DFT results

| crystal | case | theory | remark | result |
|---|---|---|---|---|
| amorphous Si3N4 with 4.3 NH2 and 4.3 NH per nm² | reaction N-H* + HfCp(NMe2)3 → N-Hf(C5H5)(NMe2)2* + HNMe2 (HfCp(NMe2)3 = (cyclopentadienyl)tris(dimethylamido)hafnium) at a full inhibitor layer of butyltrihydroxysilane (bound by Si(nBu)(OH)3 + NH2* → SiC4H11O3* + NH3; 3.4 per nm²), 1.16 nm² cell, gas at 10 Pa | transition-state theory on HSE06-D3(BJ)//r²SCAN+rVV10 | not checked against measurements; from a constrained structure, not a true saddle; its edge-sharing tetrahedra may be unusually reactive; one patch of a glass that a learned potential made; the final products' energy is unknown; the slab has a lower form; with estimated vibrations | log10 of the net rate per site in s⁻¹, ignoring competing reactions (150 °C) -81.1; log10 of the net rate per site in s⁻¹, ignoring competing reactions (250 °C) -66.5; log10 of the net rate per site in s⁻¹, ignoring competing reactions (350 °C) -56.5 |
| NH3* → NH2* + H* on the Ni/Si-terminated NiSi(010) surface (lattice parameters b < a < c) | - | RPBE//rev-vdW-DF2 | not checked against measurements | reaction energy (each species adsorbed separately) -0.22 eV |